- RbInO2 (space group P63/mmc), carriers: electrons: PBEsol, with HSE06's band energies acoustic phonon contribution to electron resistivity (to the nearest 5%) 0.0 %, m*_DOS (electrons, HSE06 bands) 0.30 m₀
- GaCd2YS4 (space group P-3m1): HSE average volume per atom 25 Å3/atom
- ZnCa2N2 (space group I4/mmm): r²SCAN (remark: without LO-TO splitting) ω_max(Γ) 690 cm⁻¹
- K4AgCl5 (space group I4): r2SCAN+rVV10 ΔEf -1.9 eV atom⁻¹
- Ag3PS4 (space group I-42m): DD-RSH-CAM with spin-orbit coupling offset of the lowest direct gap above the band gap calculated with DD-RSH-CAM 0.33 eV
- BaAuTl2Bi (space group I4mm): r²SCAN ΔEf -0.5 eV atom⁻¹
- β-Si3N4, temperature: 300, bands: hse06, carriers: electrons, doping: 19: AMSET (r2SCAN's bands fitted to HSE06's, with spin-orbit coupling) polar optical phonon scattering rate of electrons in the pure crystal at 300 K 5.7 per ps
- WO3 (space group Cmcm): HSE calculated band gap 2.1 eV; vs measured: WO3 (P21/c): band gap = 2.8 eV (approximate)
- TaTl3Se2 (space group P-6m2): r2SCAN+rVV10, for the best-conducting or the mean polarisation lowest plasmon resonance energy (max-conductivity or avg. polarization) 10.18 eV
- TaGaZn2N4 (space group I-4), temperature: 300: Boltzmann equation in PET-MAD, on a structure that the potential relaxed and DFT didn't mean phonon thermal conductivity κph at 300 K from the Peierls-Boltzmann equation with a learned interatomic potential 54.12 W m⁻¹ K⁻¹, largest principal value of the lattice thermal conductivity tensor at 300 K (machine learning interatomic potential, phonon BTE) 56.78 W m⁻¹ K⁻¹, lattice contribution to the thermal conductivity at 300 K, minimized over direction (Boltzmann equation, ML interatomic potential) 52.79 W m⁻¹ K⁻¹, κL anisotropy (max/min) at 300 K from the phonon BTE with an ML potential 1.08, isotopically pure mean κL at 300 K (MLIP, BTE) 57.92 W m⁻¹ K⁻¹, average phonon broadening relative to mode frequency at 300 K from the BTE with a machine-learning force field 0.5 %
- Sn2RbCl5 (space group I4/mcm): r2SCAN+rVV10 magnetic moment 0.0 μB/atom
- LiBCl4 (space group P-42c): time-dependent LDA main EELS peak energy (TDDFT) 21.4 eV
- C2ON2 (space group Cmc21): r2SCAN+rVV10 magnetic moment 0.0 μB/atom
- Sn3ZnZr5 (space group P63/mcm): r²SCAN magnetic moment 0.0 μB/atom
- AuNaSe (space group Pnma): r2SCAN+rVV10 magnetic moment 0.0 μB/atom
- YMgCd2 (space group Fm-3m): r²SCAN minimum over directions of the r2SCAN phonon-limited resistivity ρ at 300 K 11.03 micro-ohm cm, resistivity ratio of the least conductive to the most conductive direction at the r2SCAN level 1, phonon-limited resistivity at 77 K from the Ziman formula (r2SCAN) 2.16 micro-ohm cm, temperature coefficient of resistivity (TCR) due to electron-phonon scattering at 300 K, calculated with r2SCAN 0.349 % per K, τ_Drude (300 K, r2SCAN) 15.3 fs, intraband plasma energy at the r2SCAN level 5.38 eV
- TaAlO4 (space group Cmmm): DD-r2SCANH with spin-orbit coupling calculated band gap 4.5 eV
- HgCdV4O12 (space group P-1): HSE bandgap calculated with spin–orbit coupling (SOC) 3.16 eV
- AgPTe2 (space group R-3m): r2SCAN+rVV10 D_calc 6.88 g/cc, energy above the convex hull of competing phases 148 meV atom⁻¹, cohesion energy 2.81 eV atom⁻¹, electronic DOS g(EF) 0.31 per eV per atom
- HP-Bi2O3 (space group P31c): r²SCAN electronic contribution to the dielectric constant 6.69
- ThC4 (space group C2/m): r²SCAN D_calc 7.67 g/cc, energy above the convex hull of competing phases 101 meV atom⁻¹, cohesion energy 7.41 eV atom⁻¹, electronic DOS g(EF) 0.21 per eV per atom
- GaPt3Y2 (space group R-3m): GGA-PBEsol ρ(300 K) 18 micro-ohm cm
- HfKS2 (space group R-3m): r2SCAN+rVV10 lowest Γ-point optical vibrational wavenumber 117 cm⁻¹, highest Γ-point phonon frequency without LO–TO splitting 339 cm⁻¹
- GeAsP (space group Pmc21): r2SCAN+rVV10 D_calc 4.16 g/cc, energy above the convex hull of competing phases -2 meV atom⁻¹, cohesion energy 3.60 eV atom⁻¹
- In4TeSe5 (space group Pm): r2SCAN+rVV10 ΔEf -0.6 eV atom⁻¹
- Cu3Ge4As7 (space group C2): r²SCAN ΔEf 0.0 eV atom⁻¹
- Ge2TeSe (space group Cm), gap: HSE06, wavelength: 589, thickness: 100: r2SCAN with independent particles and HSE06's gap, where absorption reaches 1 per μm (remark: by direct transitions alone, 0.17 eV above the indirect gap) photon energy at α = 1 × 10⁴ cm⁻¹ 0.97 eV
- Bi4HgSe7 (space group C2/m): r2SCAN+rVV10 lowest Γ-point optical vibrational wavenumber -5 cm⁻¹, highest optical phonon frequency for q → 0 including the nonanalytic term 219 cm⁻¹
- CuBaBr3 (space group Cc): r2SCAN+rVV10 largest squared coupling factor of the longitudinal thickness mode 1.2 %, d33,max 5.6 pC/N, e33,max 0.18 C m⁻², highest longitudinal piezoelectric g constant 82.4 mV m/N, dh 4.1 pC/N, largest shear component of the piezoelectric tensor dij 13.9 pC/N
- AcLuS3 (space group Pnma), Sr substitutional on Ac (SrAc): the study of a defect (r2SCAN, against HSE06's band edges) E_f(defect) at EF = (EV + EC)/2 for the most favorable chemical potentials 0.42 eV
- Ag3RuSc2 (space group P4/mmm): r²SCAN magnetic moment 0.0 μB/atom
- NaReP2 (space group P63/mmc): r2SCAN+rVV10 magnetic moment 0.0 μB/atom